First-principles data

## Zr₄NbN₄ (I4/m), (100) face, thickness t = 7.1 Å
HSEsol results
remark: doubtful: it includes the strain energy of another functional's geometry
surface formation energy: 2.4 J m⁻²

## NaO2Cl (C2/c), (110) surface, 12.9 Å film
r²SCAN+rVV10 results
surface formation energy: 0.3 J m⁻²

## HfZr2N (Immm), (010) surface, 10.9 Å film
MACE-MPA-0 (machine-learned potential) results
surface formation energy: 1.7 J m⁻²

## W₂RuSe₄ (P-1), (100) face, thickness t = 13.1 Å
r2SCAN results
surface formation energy: 0.3 J m⁻²

## Sc3Rh2Pt (P4/mmm), (110) surface, 9.1 Å film
r2SCAN results
surface formation energy: 1.6 J m⁻²

## Al₂C (P6₃/mmc), (10-10) face, thickness t = 13.5 Å
HSE06 results
remark: doubtful: it includes the strain energy of another functional's geometry
surface formation energy: 1.3 J m⁻²

## CdPbO₃ (R-3), (10-11) face, thickness t = 9.3 Å
PBEsol results
surface formation energy: 1.1 J m⁻²

## GdCr₂Si₂ (I4/mmm), (100) face, thickness t = 5.7 Å
r2SCAN results
remark: doubtful
surface formation energy: 1.8 J m⁻²

## SrMgAu₅ (I-4m2), (100) face, thickness t = 10.7 Å
r²SCAN+SOC results
remark: doubtful: it includes the strain energy of another functional's geometry
surface formation energy: 1.0 J m⁻²

## CoCu₈ (I4/mmm), (001) face, thickness t = 3.6 Å
HSE12s results
remark: doubtful: it includes the strain energy of another functional's geometry
surface formation energy: 1.3 J m⁻²

## rock-salt yttrium monoselenide (Fm-3m), (001) face, thickness t = 5.7 Å
PBEsol results
surface formation energy: 0.5 J m⁻²

## Fe₅NiAl₆ (Cmmm), (010) face, thickness t = 18.1 Å
PBEsol results
surface formation energy: 2.3 J m⁻²